SrInAs (Pnma), at 300 K by r2SCAN+rVV10 (remark: metallic, and in good metals electrons carry most of the heat; the lattice part leaves out scattering by electrons, so may be too high) → lattice thermal conductivity 1.7 W/(m K), κ_lat without phonon-isotope scattering 1.7 W/(m K), lattice thermal conductivity κ_L for 100 nm grains 1.3 W/(m K), thermal diffusivity of the lattice 1.2 mm²/s, C_V 1.39 MJ/(m³ K), anharmonic phonon linewidth as a percentage of phonon frequency (weighted by heat capacity) 2.8
LaKS2 (R-3m), at T = 300 K by r2SCAN+rVV10 → lattice thermal conductivity 4.3 W/(m K), κ_lat without phonon-isotope scattering 4.3 W/(m K), lattice thermal conductivity κ_L for 100 nm grains 3.1 W/(m K), thermal diffusivity of the lattice 3.1 mm²/s, C_V 1.37 MJ/(m³ K), anharmonic phonon linewidth as a percentage of phonon frequency (weighted by heat capacity) 1.6
ZnCaGe2O6 (C2/c), at T = 300 K by r²SCAN → a-axis lattice thermal conductivity 5.0 W/(m K), lattice thermal conductivity along [010] 5.6 W/(m K), c-axis phonon thermal conductivity k_ph 7.1 W/(m K)
AgNd3SiS7 (P63), at T = 600 K by r²SCAN → a-axis lattice thermal conductivity 0.92 W/(m K), lattice thermal conductivity along [010] 0.92 W/(m K), c-axis phonon thermal conductivity k_ph 1.9 W/(m K)
Cr2ScAgO8 (I-4m2), at T = 300 K by r²SCAN → a-axis lattice thermal conductivity 1.7 W/(m K), lattice thermal conductivity along [010] 1.7 W/(m K), c-axis phonon thermal conductivity k_ph 1.6 W/(m K)
AlGaCa2O5 (Ima2), at T = 300 K by r²SCAN → a-axis lattice thermal conductivity 5.5 W/(m K), lattice thermal conductivity along [010] 5.2 W/(m K), c-axis phonon thermal conductivity k_ph 5.8 W/(m K)
GdYV2O8 (I-4m2), at 600 K by r²SCAN → lattice thermal conductivity 4.0 W/(m K), κ_lat without phonon-isotope scattering 4.0 W/(m K), lattice thermal conductivity κ_L for 100 nm grains 3.3 W/(m K), thermal diffusivity of the lattice 1.4 mm²/s, C_V 2.78 MJ/(m³ K), anharmonic phonon linewidth as a percentage of phonon frequency (weighted by heat capacity) 4.5
DyZnPO (R-3m), at 300 K by r²SCAN → lattice thermal conductivity 7.8 W/(m K), κ_lat without phonon-isotope scattering 8.0 W/(m K), lattice thermal conductivity κ_L for 100 nm grains 4.6 W/(m K), thermal diffusivity of the lattice 3.5 mm²/s, C_V 2.22 MJ/(m³ K), anharmonic phonon linewidth as a percentage of phonon frequency (weighted by heat capacity) 1.7